First-principles data

gas-phase ion-pair formation e⁻ + ZnMe(OH) → ZnMe⁺ + OH⁻ + e⁻ by B2GP-PLYP-D3(BJ)//ωB97X-D3(BJ) (remark: not checked against measurements) → thermochemical threshold energy at 0 K 9.85 eV
elementary step Al(C2H5)3Cl* → Al(C2H5)3* + Cl* at the Al/Ni-terminated (110) surface of NiAl by optB88-vdW//rev-vdW-DF2 (remark: this method puts whole depositions too far uphill) → reaction energy (each species adsorbed separately) -0.04 eV